- wurtzite zinc oxide, Na_Zn-Ag_Zn complex, charge 0, spin 1, about Cs symmetry, nucleus: Zn with 4 O at 1.95 to 2.02 Å, 3.25 Å from the atom with the most spin, mean of 2 alike: DD-PBE0 on HSE06 geometries ⁶⁷Zn electric quadrupole coupling e²qQ/h 13.0 MHz, N↑ − N↓ in the atom's Voronoi cell 0.004 electrons